Calculated properties

TiNa2O3, film, in (001) orientation,, thickness ≈ 8 Å by PBEsol → VBM depth below vacuum 5.03 eV
La2NBi (space group P4/nmm), (100) surface, 4.8 Å film by PBEsol → VBM depth below vacuum 3.06 eV
PbS2 (lead disulfide), film, in (010) orientation,, thickness ~10 Å, Sn replacing the outermost Pb atoms by PBEsol → VBM depth below vacuum 4.43 eV
MnCa2Br6 (space group No. 12), nanosheet, thickness 1 layer by optPBE-vdW → VBM depth below vacuum 6.45 eV
TlHBr2, (100) film, about 7 Å thick (on the ordered crystal's own axes) by LDA → VBM depth below vacuum 6.28 eV
In2AlAs3 (space group P63mc), (10-10) surface, 10.9 Å film by r2SCAN → VBM depth below vacuum 5.13 eV
HgCd2Se2Te (11-20) (space group No. 156), 6.6 Å thick film by PBEsol → VBM depth below vacuum 5.33 eV
Ag2SO3 (silver(I) sulfite) (space group No. 14), (001) surface plane, 9.4 Å thick film by r2SCAN → VBM depth below vacuum 6.21 eV
TlAg2AsS4 (010) (space group No. 23), 6.8 Å thick film by r2SCAN → VBM depth below vacuum 5.50 eV
SnPdSe4 (space group No. 12), nanosheet, layer count 2 by SCAN+rVV10 → VBM depth below vacuum 5.83 eV
VCrCsCl6 (11-20) (space group No. 149), 12.4 Å thick film by r2SCAN → VBM depth below vacuum 5.29 eV
CdMg2S3 (010) (space group No. 43), 6.0 Å thick film by PBEsol → VBM depth below vacuum 6.13 eV
inverse perovskite Ba3GeO (100) (space group No. 62), 15.1 Å thick film by r2SCAN → VBM depth below vacuum 1.71 eV
CsCl-type CsH (space group Pm-3m), (110) surface, 10.5 Å film by r²SCAN+D3(BJ) → VBM depth below vacuum 3.02 eV
LiMgBN2 (space group I-4m2), (100) surface, 3.8 Å film by HSEsol → VBM depth below vacuum 5.49 eV
Mo3S5Te (space group No. 8), nanosheet, thickness 1 layer by r²SCAN+SOC (remark: doubtful) → VBM depth below vacuum 5.37 eV
ZrLu2O5 (001) (space group No. 63), 10.7 Å thick film by r²SCAN+D3(BJ) → VBM depth below vacuum 4.75 eV
GaAlN2 (11-20) (space group No. 156), 7.9 Å thick film by r2SCAN → VBM depth below vacuum 5.86 eV
HgPb2S2I2 (010) (space group No. 12), 6.6 Å thick film by r2SCAN → VBM depth below vacuum 5.71 eV
Ba2GeO2Te2 (010) (space group No. 11), 6.4 Å thick film by r2SCAN → VBM depth below vacuum 5.21 eV
LiSO3F (lithium fluorosulfate) (space group No. 12), nanosheet, layer count 2 by rVV10 → VBM depth below vacuum 8.32 eV
scheelite calcium wolframate (101), 4.7 Å thick film by r2SCAN → VBM depth below vacuum 7.56 eV
BiAs3Se6 (010) (space group No. 11), 5.7 Å thick film by r2SCAN → VBM depth below vacuum 5.46 eV
In2S2Se, nanosheet by PBEsol → VBM depth below vacuum 6.53 eV
LuYS3 (110) (space group No. 63), 7.1 Å thick film by mBEEF → VBM depth below vacuum 5.92 eV
GaHgTeI (space group No. 156), nanosheet, thickness 1 layer by HSEsol (remark: doubtful) → VBM depth below vacuum 6.04 eV
CdTlBr3 (001) (space group No. 62), 22.8 Å thick film by r2SCAN → VBM depth below vacuum 6.46 eV
MgBa2F6 (10-10) (space group No. 164), 14.9 Å thick film by r²SCAN+SOC → VBM depth below vacuum 6.18 eV
Ca3N2 (tricalcium dinitride) (space group No. 164), (11-20) surface plane, 9.6 Å thick film by WC → VBM depth below vacuum 2.08 eV
SrCuAs, (11-20) film, about 8 Å thick (on the ordered crystal's own axes) by BLYP → VBM depth below vacuum 2.68 eV
LaFI2 (space group No. 194), nanosheet, layer count 2 by BLYP+D3(BJ) → VBM depth below vacuum 6.05 eV
BiSb2GaSe6 (space group No. 8), nanosheet, layer count 3 by r²SCAN+rVV10 (remark: doubtful) → VBM depth below vacuum 5.72 eV